First-principles data

Task: estimate the HSE06 at r²SCAN's lattice result for antisite silicon on the nitrogen sublattice (Si_N) in β-silicon nitride [P63/m] (C1 defect of charge +2, with weakly broken C3 symmetry).
Answer: Si-N bond distance at the defect site 1.879 Å